Calculated properties

Task: estimate the a mean-field microkinetic model on rev-vdW-DF2 (worse than guessing on published processes) result for thermal ALD of Ru on Ru(0001) using RuCl4 and CH3CH(CH3)OH (doses: 10 Pa for 2 s then 100 Pa for 10 s, with 5 s purges) (remark: this model missed its lab check; by-products leave only because the model's crowding weakens their binding; unlimited, CVD-like growth from an endless supply of gas).
Answer: net Ru growth per cycle at 300 °C 2.1 atoms/nm²